Calculated properties

- NaTlIn2ICl3 [Pm]: PBEsol (remark: without LO-TO splitting) highest phonon wavenumber at q = 0 (without LO–TO splitting) 194 cm-1
- AlSrBr<sub>6</sub> [Fm-3m]: AM05 (remark: without LO-TO splitting) highest phonon wavenumber at q = 0 (without LO–TO splitting) 280 cm-1
- NaUSe4 [R-3m]: PBEsol (remark: without LO-TO splitting) highest phonon wavenumber at q = 0 (without LO–TO splitting) 219 cm-1
- PtFeF<sub>6</sub> [P-31c]: PBEsol (remark: without LO-TO splitting) highest phonon wavenumber at q = 0 (without LO–TO splitting) 534 cm-1
- Sn<sub>2</sub>InLu [P4/nmm]: PBEsol (remark: without LO-TO splitting) highest phonon wavenumber at q = 0 (without LO–TO splitting) 142 cm-1
- SiSn [F-43m]: r2SCAN (remark: without LO-TO splitting) highest phonon wavenumber at q = 0 (without LO–TO splitting) 349 cm-1
- Zn<sub>6</sub>Se<sub>5</sub>Te [P-3m1]: PET-MAD-S 1.6 (machine-learned potential) (remark: without LO-TO splitting) highest phonon wavenumber at q = 0 (without LO–TO splitting) 188 cm-1
- Ga<sub>5</sub>NiLu [P4/mmm]: PBEsol (remark: without LO-TO splitting) highest phonon wavenumber at q = 0 (without LO–TO splitting) 247 cm-1
- Hg3ZnSTeSe2 [Amm2]: Stillinger-Weber (force field) (remark: without LO-TO splitting) highest phonon wavenumber at q = 0 (without LO–TO splitting) 393 cm-1
- Ag6Bi2SC4O16 [Fd-3]: PBEsol (remark: without LO-TO splitting) highest phonon wavenumber at q = 0 (without LO–TO splitting) 1337 cm-1
- BaSrLuFeO6 [F-43m]: MACE-MPA-0 (machine-learned potential) (remark: without LO-TO splitting) highest phonon wavenumber at q = 0 (without LO–TO splitting) 599 cm-1
- cubic Laves phase Co<sub>2</sub>Zr: LDA (remark: without LO-TO splitting) highest phonon wavenumber at q = 0 (without LO–TO splitting) 326 cm-1
- ZrAg<sub>2</sub>Cl<sub>6</sub> [R-3]: rev-vdW-DF2 (remark: without LO-TO splitting) highest phonon wavenumber at q = 0 (without LO–TO splitting) 317 cm-1
- Ga4AlInN6 [Cmmm, orthorhombic], -0.8% uniaxial strain parallel to [001]: HSE06 (remark: without LO-TO splitting) highest phonon wavenumber at q = 0 (without LO–TO splitting) 732 cm-1
- AuPTe<sub>2</sub> [Pm]: rev-vdW-DF2 (remark: without LO-TO splitting) highest phonon wavenumber at q = 0 (without LO–TO splitting) 373 cm-1
- AlZn<sub>3</sub>Sr<sub>2</sub> [P-6m2]: PET-OMAD-S (machine-learned potential) (remark: without LO-TO splitting) highest phonon wavenumber at q = 0 (without LO–TO splitting) 253 cm-1